First-principles data

Formula; Symmetry; Theory; Remark; Result
Mn2GaSi; P4mm, no. 99; r²SCAN; -; "largest atomic moment 3.71 μB; magnetisation 0.00 T; size of the spin polarisation at Fermi level 0.00 %; lead of parallel spins over the best other order -15 meV per magnetic atom"
FeAlGe2; R-3m, no. 166; r²SCAN; the magnetic order is undecided; "largest atomic moment 2.50 μB; magnetisation 0.36 T; size of the spin polarisation at Fermi level 38 %; lead of parallel spins over the best other order 0.0 meV per magnetic atom"
BaTi5Al3; P4/nmm, no. 129; r²SCAN; the magnetic order is undecided; "largest atomic moment 0.61 μB; magnetisation 0.01 T; size of the spin polarisation at Fermi level 1 %"
TiIrF5; P-1; r²SCAN+U; the magnetic order is undecided; "largest atomic moment 0.41 μB; magnetisation 0.06 T; lead of parallel spins over the best other order 0.0 meV per magnetic atom"
CuMgNiCoSe4; P6_3/mmc, no. 194; r²SCAN+rVV10; -; "largest atomic moment 2.07 μB; magnetisation 0.00 T; size of the spin polarisation at Fermi level 0.00 %; lead of parallel spins over the best other order -80 meV per magnetic atom"
ZnHfRuO6; P6_322, no. 182; r²SCAN; -; "largest atomic moment 1.13 μB; magnetisation 0.23 T; size of the spin polarisation at Fermi level 100 %; lead of parallel spins over the best other order 20 meV per magnetic atom"
V2SiO6; Cm, no. 8; r²SCAN+U; -; "largest atomic moment 0.74 μB; magnetisation 0.00 T; lead of parallel spins over the best other order -21 meV per magnetic atom"
Cu20Zn3Be7O40; P3m1, no. 156; r²SCAN; the magnetic order is undecided; "largest atomic moment 1.00 μB; lead of parallel spins over the best other order -40 meV per magnetic atom"
Mn3FeGe3; Pm, no. 6; r²SCAN; -; "largest atomic moment 3.63 μB; magnetisation 1.40 T; size of the spin polarisation at Fermi level 13 %; lead of parallel spins over the best other order 7 meV per magnetic atom"
CrMnAsF; Pmmn, no. 59; r²SCAN+rVV10; the magnetic order is undecided; "largest atomic moment 4.35 μB; magnetisation 0.02 T; size of the spin polarisation at Fermi level 3 %; lead of parallel spins over the best other order -88 meV per magnetic atom"
Bi6TcO12; P-1, no. 2; r²SCAN; -; "largest atomic moment 0.49 μB; magnetisation 0.00 T; lead of parallel spins over the best other order -15.9 meV per magnetic atom"
TlCrTe2; Fd-3m; r²SCAN+rVV10; -; "largest atomic moment 3.42 μB; magnetisation 0.33 T; size of the spin polarisation at Fermi level 64 %; lead of parallel spins over the best other order 14 meV per magnetic atom"